formula; space group; case; theory; result
ordered Ta0.5Nb0.5N; No. 38; -0.5% [100] uniaxial strain; DFT (PBE); mean atomic volume 10.7 Å³/atom
Pb2K; No. 227; -; DFT (PBEsol); ΔHf -0.19 eV atom⁻¹
InGaNSb; Pmm2; -; PET-OMat-S (machine-learned potential); bulk modulus K 60 GPa
SnSiTe; No. 129; (001)-plane biaxial strain: +0.8%; r2SCAN+rVV10; "density of electronic states g(E) within roughly 0.2 eV on either side of the Fermi level 0.377 states/eV per atom; avg. in-plane stress (+ = tension) 1.080 GPa"